Simulation summary

Task: estimate the r2SCAN+U result for triclinic Fr$_2$CuCr$_4$O$_{14}$·2H$_2$O (space group P$\bar{1}$).
Answer: number of 1s electrons per hydrogen atom in filled states 0.3 and occupied H 1s band center relative to the valence band maximum -6.94 eV

Q: What does r2SCAN give for rhombohedral Bi1 C1 Zr2 (space group R3m)?
A: The number of 4d electrons per zirconium atom in filled states is 3.0, the number of 2p electrons per carbon atom in filled states is 3.3, the C 2p-band center vs. E$_F$ (occupied states) is -3.56 eV, the number of 6s electrons per bismuth atom in filled states is 1.7, the Bi 6s-band center vs. E$_F$ (occupied states) is -11.66 eV and the number of 6p electrons per bismuth atom in filled states is 3.5.

Task: estimate the r2SCAN+rVV10 result for monoclinic Ag1 H5 O9 S2 (space group P2$_1$/c).
Answer: number of 2p electrons per oxygen atom in filled states 4.9 and occupied O 2p band center relative to the valence band maximum -4.54 eV

Q: What does r2SCAN+rVV10 give for monoclinic Ag2 Hf1 Te3 (space group C2/m)?
A: The number of 4d electrons per silver atom in filled states is 9.8, the occupied Ag 4d band center relative to the valence band maximum is -4.57 eV, the number of 5d electrons per hafnium atom in filled states is 2.9, the occupied Hf 5d band center relative to the valence band maximum is -2.80 eV, the number of 5s electrons per tellurium atom in filled states is 1.8 and the occupied Te 5s band center relative to the valence band maximum is -11.31 eV.

Q: What does r2SCAN give for triclinic Fe2 Zr13 (space group P$\bar{1}$)?
A: The number of 4d electrons per zirconium atom in filled states is 3.1, the Zr 4d-band center vs. E$_F$ (occupied states) is -1.52 eV, the number of 3d electrons per iron atom in filled states is 6.9 and the Fe 3d-band center vs. E$_F$ (occupied states) is -1.91 eV.

Q: What does r2SCAN+rVV10 give for Ba2P7Br (space group P21/m)?
A: The number of 5p electrons per barium atom in filled states is 6.0, the occupied Ba 5p band center relative to the valence band maximum is -13.04 eV, the number of 3p electrons per phosphorus atom in filled states is 3.6, the number of 4p electrons per bromine atom in filled states is 5.7 and the occupied Br 4p band center relative to the valence band maximum is -3.19 eV.

Q: What does r2SCAN give for orthorhombic In2 Pt2 Rh1 Y3 Zn1 (space group Amm2)?
A: The number of 3d electrons per zinc atom in filled states is 9.9, the Zn 3d-band center vs. E$_F$ (occupied states) is -7.12 eV, the number of 5s electrons per indium atom in filled states is 1.2, the In 5s-band center vs. E$_F$ (occupied states) is -6.02 eV, the number of 5p electrons per indium atom in filled states is 2.2 and the In 5p-band center vs. E$_F$ (occupied states) is -2.77 eV.

Task: estimate the r2SCAN+rVV10 result for cubic Cl6 K2 Si1 (space group Fm$\bar{3}$m).
Answer: number of 3p electrons per potassium atom in filled states 6.0, occupied K 3p band center relative to the valence band maximum -11.59 eV, number of 3p electrons per silicon atom in filled states 2.0, number of 3p electrons per chlorine atom in filled states 5.5 and occupied Cl 3p band center relative to the valence band maximum -1.80 eV

Q: What does r2SCAN give for tetragonal Sn1 Ti2 Zn1 (space group I4/mmm)?
A: The number of 3d electrons per titanium atom in filled states is 3.1, the Ti 3d-band center vs. E$_F$ (occupied states) is -1.33 eV, the number of 3d electrons per zinc atom in filled states is 9.9, the Zn 3d-band center vs. E$_F$ (occupied states) is -7.47 eV, the number of 5s electrons per tin atom in filled states is 1.4 and the Sn 5s-band center vs. E$_F$ (occupied states) is -8.35 eV.

Q: What does r2SCAN give for orthorhombic Ga1 La1 Pd1 (space group Pnma)?
A: The number of 4s electrons per gallium atom in filled states is 1.2, the Ga 4s-band center vs. E$_F$ (occupied states) is -6.41 eV, the number of 4p electrons per gallium atom in filled states is 2.0 and the Ga 4p-band center vs. E$_F$ (occupied states) is -2.29 eV.

Q: What does r2SCAN+rVV10 give for Pa2O2Se2S (space group R-3m)?
A: The number of 4p electrons per selenium atom in filled states is 4.2, the occupied Se 4p band center relative to the valence band maximum is -1.67 eV, the number of 3p electrons per sulfur atom in filled states is 4.5 and the occupied S 3p band center relative to the valence band maximum is -2.58 eV.

Task: estimate the r2SCAN result for tetragonal Hf2 Pd1 Ru1 Sb2 (space group I$\bar{4}$2d).
Answer: number of 5d electrons per hafnium atom in filled states 2.9, occupied Hf 5d band center relative to the valence band maximum -2.32 eV, number of 4d electrons per ruthenium atom in filled states 7.6, occupied Ru 4d band center relative to the valence band maximum -2.12 eV, number of 4d electrons per palladium atom in filled states 9.2 and occupied Pd 4d band center relative to the valence band maximum -4.25 eV